4H-SiC (P63mc), N on C's site next to Ti on Si's site, 4H polytype, charge 0, spin 1/2, on the hexagonal site of C and the quasi-cubic site of Si, about Cs symmetry, nucleus: C with 3 Si at 1.83 to 1.85 Å and 1 Ti at 2.02 Å, 2.02 Å from the atom with the most spin, mean of 2 alike
functional: r²SCAN on HSE06 geometries
remark: in a test radical the isotropic part was over 25% off the all-electron value
carbon-13 contact hyperfine coupling: -9.45 MHz
¹³C anisotropic hyperfine parameter b (A∥ = a + 2b): 0.55 MHz

C (Fd-3m), Co on C's site, charge -2, spin 3/2, about Td symmetry, nucleus: C with 3 C at 1.49 Å and 1 Co at 1.78 Å, 1.78 Å from the atom with the most spin, mean of 4 alike
functional: PBEsol on HSE06 geometries
carbon-13 contact hyperfine coupling: -2.68 MHz
¹³C anisotropic hyperfine parameter b (A∥ = a + 2b): 6.86 MHz
N↑ − N↓ in the atom's Voronoi cell: 0.164 electrons